Calculated properties

Calculations on the complex formed by an aluminum-on-silicon substitution and an aluminum-on-silicon substitution in zircon-type hafnium silicate with DFT-HSE06 yield a binding energy (positive if they attract) (Fermi level at mid-gap) of -0.25 eV, a binding energy (positive if they attract) (Fermi level at the conduction band's bottom) of -0.25 eV and a binding energy (positive if they attract) (between neutral defects) of 0.85 eV.